In incorporated on the Zn sublattice (next to 4 Ir and 6 Zn) in LaIr4Zn8 (C2/m) (1/16 substitution) was studied in PBEsol, where its electronic DOS in a window of about ±0.4 eV centered on the Fermi energy equals 0.445 states/eV per atom.